Calculated properties

- Sc3Ga5O12 (space group Ia-3d): an optimally tuned hybrid with spin-orbit coupling calculated energy band gap 6.23 eV
- Ba2LuBiO6 (space group R-3, no. 148): HSE06 calculated energy band gap 3.46 eV
- PdAl31O48 (space group R3, no. 146): HSE06 calculated energy band gap 2.28 eV
- Ag2PdPt3S8 (space group P2/m, no. 10): HSE06 calculated energy band gap 0.77 eV